{"compound": "V2SiO4(100) surface", "space_group": "#62", "system": "outermost layer V, subsurface 2 O", "method": "r²SCAN+U", "calculated Eg(surface) [eV]": 1.22}
{"compound": "silicon ditelluride", "space_group": "#14", "method": "r²SCAN+rVV10", "ΔEf [eV/atom]": -0.1}
{"compound": "Ag2ErTbSe4", "space_group": "#35", "system": "substitutional Mg on the Er site (Mg(Er))", "method": "HSE06", "remark": "4f levels left out", "(0/-) defect level above the top of the valence band [eV]": 0.02, "(0/-) defect level below the bottom of the conduction band [eV]": 1.80}
{"compound": "lanthanum copper oxytelluride(001) surface", "space_group": "#129", "system": "outermost layer half a layer of Cu, subsurface Te", "method": "r²SCAN", "surface energy [J/m^2]": 0.7}